Computed values

compound; system; functional; remark; result
amorphous Al2O3 with 7.2 OH per nm²; "reaction O-H* + Mo(NtBu)2(NMe2)2 → O-Mo(NtBu)2(NMe2)* + HNMe2 (Mo(NtBu)2(NMe2)2 = bis(tert-butylimido)bis(dimethylamido)molybdenum) at a full inhibitor layer of ethanol (bound by EtOH + OH* → C2H5O* + H2O; 5.4 per nm²), less one molecule per cell,, 1.11 nm² cell"; r2SCAN+rVV10; "not checked against measurements; one patch of a glass that a learned potential made; the slab has a lower form; the top may be a constrained point on the way into the layer"; "E_TS relative to the separated reactants 1.30 eV; inhibitor-induced shift in transition-state energy (inhibited minus uninhibited surface, each at its best site) 2.48 eV"
gaseous Zr(allyl)Cl3; name: (allyl)trichlorozirconium; ωB97M-V without VV10//ωB97X-D3(BJ); not checked against measurements; mean static electronic polarizability ⟨α⟩ 17.7 Å3
reaction Ru(chd)(CO)2* → Ru(chd)(CO)* + CO* on Al-terminated RuAl(100); chd: 1,3-cyclohexadiene; harmonic transition-state theory on r2SCAN+rVV10//rev-vdW-DF2; the same calculation in rev-vdW-DF2 missed its lab check on barriers; "log10 of the forward rate constant in s⁻¹ at 200 °C -6.0; log10 of the forward rate constant in s⁻¹ at 300 °C -2.7; log10 of the forward rate constant in s⁻¹ at 400 °C -0.4; log10 k_b (s⁻¹ per site, unit coverages) at 300 °C 1.2"
reaction C6H6* → CHCHCHCHCHCH* on W(110); -; optB88-vdW//rev-vdW-DF2; not checked against measurements; reaction energy at infinite separation of the adsorbed species -0.32 eV
an isolated pair of neutral Mn and Pb atoms; lowest electronic state found, head-on collision, by centre-of-mass energy; scalar-relativistic PBE0; "not checked against measurements; lacks spin-orbit coupling, which matters here"; "turning-point distance for a collision energy of 1 eV 2.060 Å; turning-point distance for a collision energy of 3 eV 1.931 Å; turning-point distance for a collision energy of 10 eV 1.708 Å; turning-point distance for a collision energy of 30 eV 1.456 Å; turning-point distance for a collision energy of 100 eV 1.159 Å"
the reaction SiClN(CH3)2* → N(CH3)2* + SiCl* on Si-terminated NiSi2(111); -; RPBE//rev-vdW-DF2; not checked against measurements; reaction energy at infinite separation of the adsorbed species 0.07 eV
AlCl3 on mixed F/NH-terminated β-Si3N4(0001), 6.0 F and 6.0 NH per nm²; adsorbed as the whole molecule, 0.67 per square nanometre; RPA@PBEsol//r2SCAN+rVV10; "not checked against measurements; counts from the monomer, though the vapour can be largely dimers"; ΔE_ads (negative means binding) -0.87 eV
CH3CCHCCH2* → CH2CCHCCH2* + H* on the Al-terminated θ-CuAl2(001) surface; -; optB88-vdW//rev-vdW-DF2; not checked against measurements; reaction energy at infinite separation of the adsorbed species 0.55 eV